Computed values

Compound & Space group & System & Method & Result \\
\hline
trigonal ordered W$_{0.5}$Mo$_{0.5}$B$_{2}$ & P-3m1, trigonal & (0001) in-plane biaxial strain of +2.4% & PBEsol & electronic DOS in a window of about ±0.4 eV centered on the Fermi energy 0.281 states/eV per atom; E$_{strain}$ 20.64 meV atom⁻¹; average in-plane normal stress (+ tensile, − compressive) 14.53 GPa \\
HfZrN2 & P4/mmm & -2% biaxial strain in the (001) plane & PET-MAD-S 1.6 (machine-learned potential) & E$_{strain}$ 17.81 meV atom⁻¹; average in-plane normal stress (+ tensile, − compressive) -12.65 GPa \\